Simulation summary

| crystal | system | method | remark | result |
|---|---|---|---|---|
| N-on-O substitution close to the Al2O3/Al0.25Ga0.75N(0001) heterointerface | 1.7 Å into the amorphous Al2O3 from interface 2, the N face, (000-1), of Al0.25Ga0.75N against Al2O3, at a site bonded to 3 Al | TASK | one site in one model; a metastable level in HSE06; the glass itself may hold the carrier; includes a wider rearrangement of the stack; not converged with the cell's size; the same calculation in HSE06 missed its lab check | thermodynamic charge transition level ε(+2/+1) referenced to the Al0.25Ga0.75N valence band maximum 0.37 eV |
| V_Ga near the Si3N4/Al0.25Ga0.75N interface on the polar faces of Al0.25Ga0.75N | 3.9 Å into the Al0.25Ga0.75N from interface 2, the N face, (000-1), of Al0.25Ga0.75N against Si3N4, at a site bonded to 4 N | HSE06 | one site in one model; a metastable level; the defect moves or rebonds away from this site; this method missed its lab check | thermodynamic charge transition level ε(+3/+2) referenced to the Al0.25Ga0.75N valence band maximum 1.21 eV; E_C − E_t (+3/+2, Al0.25Ga0.75N) 2.51 eV; +3/+2 trap level above the valence band edge of amorphous Si3N4 0.78 eV; E_C − E_t (+3/+2, a-Si3N4) 3.67 eV; thermodynamic charge transition level ε(+2/+1) referenced to the Al0.25Ga0.75N valence band maximum 0.82 eV; E_C − E_t (+2/+1, Al0.25Ga0.75N) 2.90 eV |